Crystal; Case; Theory; Remark; Minimum bond distance r_min(Si–Ni) [angstrom]; Longest Si–Ni bond [angstrom]; Bond distance R(Si–Si) [angstrom]; Length of the Si-Br bond to the adsorbed species [angstrom]
bare Pnma-NiSi(010) (shortest cell edge along b); "surface Si atom (bonded to 4 Ni and Si, and to Br of the adsorbate; 0.1 Å above the adsorbate-free surface's top heavy atom) beside reacted HBr (split into Br (on Si) and H (on Si)), coverage 0.89 per nm²"; r2SCAN+rVV10; "the thin slab distorts; the surface is metastable, as it has a lower form; other products may be lower"; 2.26; 2.43; 2.48; 2.27